Formula  Case  Functional  Remark  Result
(Y, Ta) co-doped monoclinic HfO2 (P21/c) with 6.25% Y and 6.25% Ta on the cation sites  stress-free, Hf28Y2Ta2O64 SQS supercell, one configuration  HSE06 on r2SCAN+rVV10 geometries  not checked against measurements  computed energy gap (counting any defect levels) 5.2 eV
an isolated pair of neutral Ga and Ba atoms  lowest electronic state found  scalar-relativistic r2SCAN  -  relative energy E_rel of the second-lowest vs. the lowest electronic configuration found at 0.8 Å 0.15 eV; relative energy E_rel of the second-lowest vs. the lowest electronic configuration found at 0.9 Å 0.59 eV; relative energy E_rel of the second-lowest vs. the lowest electronic configuration found at 1 Å 0.86 eV; relative energy E_rel of the second-lowest vs. the lowest electronic configuration found at 1.1 Å 0.95 eV; relative energy E_rel of the second-lowest vs. the lowest electronic configuration found at 1.6 Å 0.99 eV; relative energy E_rel of the second-lowest vs. the lowest electronic configuration found at 1.8 Å 0.71 eV